DFT results

| crystal | space group | method | average electron effective mass [m_0] |
|---|---|---|---|
| lithium yttrium lutetium sulfide (Li2YLuS4) | I-4m2, tetragonal | DFT (LDA) | 0.34 |
| strontium zinc oxide (SrZn2O3) | Immm, orthorhombic | r2SCAN+D4 | 0.30 |
| InAgSe2O8 | C2/m, monoclinic | DFT-PBEsol | 0.40 |
| GdTeCl | P4/nmm, tetragonal | DFT-r2SCAN | 0.39 |